| Compound | System | Functional | Effective coordination number of Sn | Mean bond length of Sn [Å] | Effective coordination number of Hf | Mean bond length of Hf [Å] | Effective coordination number of O | Mean bond length of O [Å] |
|---|---|---|---|---|---|---|---|---|
| polar orthorhombic (Pca21) HfO$_{2}$ with Sn on 6.25% of the cation sites | 0% biaxial strain relative to the polar phase's (111) plane, lowest-energy orientation for this phase, one Hf$_{30}$Sn$_{2}$O$_{64}$ SQS cell | r²SCAN+rVV10 | 6.6 | 2.116 | 6.8 | 2.131 | 3.4 | 2.129 |